DFT results

We ran DFT-PBEsol on Ba2AuCu [#160] (uniaxial strain ε = +2.4% along [1-100]) and found that its lowest optical-branch frequency at the BZ center (negative for an imaginary mode) is 45.74 1/cm.